With r2SCAN+rVV10, we obtain for cubic GeNb7 in Pm-3, no. 200 a formation energy of -0.2 eV atom⁻¹.